Cu7Ti (space group No. 225), lattice fixed to that of TiIr7; optB86b-vdW; density of states within about 0.2 eV of the Fermi level 0.828 states/eV per atom; spin polarisation near the Fermi level 55.46 %
SrZn5 (space group P6/mmm); r²SCAN; density 6.311 g/cm³; mean distance to the nearest neighbour 2.717 Å; lattice constant a 5.477 Å; lattice constant c 4.199 Å; mean distance from the Zn site to its first shell of neighbours 2.665 Å [lab value: a = 5.549, c = 4.283 Å (D2d)]